Calculated properties

## oxygen-vacancy–nitrogen complex near the amorphous SiO2/amorphous InGaZnO4 interface (model no. 2), 1.3 Å into the amorphous InGaZnO4 from interface 2
r²SCAN results
remark: one site in one model; a metastable level in HSE06; the glass itself may hold the carrier; includes a wider rearrangement of the stack; the same calculation in HSE06 missed its lab check
trap energy ET − EV for the +2/+1 transition, with respect to the a-InGaZnO4 valence band: 1.31 eV
trap energy ET − EV for the +1/0 transition, with respect to the a-InGaZnO4 valence band: 1.15 eV
trap energy ET − EV for the 0/-1 transition, with respect to the a-InGaZnO4 valence band: 0.95 eV

## oxygen vacancy with incorporated sulfur near the interface between amorphous Al2O3 and the amorphous InGaZnO4 beneath it, 0.4 Å into the amorphous Al2O3 from interface 2
TASK results
remark: one site in one model; one charge is only metastable; the glass itself may hold the carrier; a nearby site is lower; a lower state of another sort isn't counted; includes a wider rearrangement of the stack; the same calculation in HSE06 missed its lab check
trap energy ET − EV for the +2/+1 transition, with respect to the a-InGaZnO4 valence band: 2.96 eV